Calculated properties

At the rMS-RPBEl level, tetragonal gadolinium chromium germanide (GdCr<sub>2</sub>Ge<sub>2</sub>) [I4/mmm, No. 139] (on the lattice of NpCr2Ge2) shows an electronic DOS in a window of about ±0.2 eV centered on the Fermi energy of 0.421 states/eV per atom, a degree of spin polarisation around E<sub>F</sub> of -13.84 % and a maximum local spin moment of 6.884 Bohr magnetons.
At the DFT-HSE06 level, monoclinic AgGaOS [P2<sub>1</sub>/c, No. 14] shows a calculated E<sub>gap</sub> of 1.76 eV.